Within r2SCAN+rVV10, the (11-23) facet of Cd7Sr6K2Ge39 (R3, No. 146) (remark: perhaps lowered by a distortion) is found to have a surface energy of 0.79 J/m2.
The (111) facet of ordered W0.5Mo0.5B2 (Pmmn, No. 59) was studied in r2SCAN, where its surface energy equals 3.34 J/m2.
germanium ditelluride (GeTe2) (I-42d, No. 122) was studied in HSE06, where its least vertical distance from the electrons' band to the next, near its edge, in HSE06, up to 5 eV equals 0.00 eV.
Within HSE06, InCsSi7Te12 (P1, No. 1) is found to have a magnetic moment of 0.00 μB/atom.
Cu3TaPo4 (P-43m, No. 215) was studied in r2SCAN, where its volume equals 28.3 Å³/atom.
Al2CaGe2As4 (P-3m1, No. 164) was studied in HSE06, where its magnetic moment equals 0.00 μB/atom.
Within r2SCAN, ZnNi6Co2 (Immm, No. 71) is found to have a volume of 10.8 Å³/atom.
PbAc2Se (I4_1/amd, No. 141) was studied in r2SCAN+rVV10, where its volume equals 36.2 Å³/atom.
Within HSE06, HgCdAsI (Pna21) is found to have a calculated least direct gap of 2.36 eV.
The (211) surface of SrLa2O4 (I-42d) was studied in r2SCAN, where its surface energy equals 0.98 J/m2.
Within r2SCAN+rVV10, GaLiGe2Si5As2 (P3m1, No. 156) is found to have a density of 3.66 g/cm³, an energy above competing phases of 49 meV/atom and a cohesive energy of 4.06 eV/atom.
Within r2SCAN+rVV10, Co2CaO4 (P2/m, No. 10) is found to have a calculated band gap of 1.59 eV.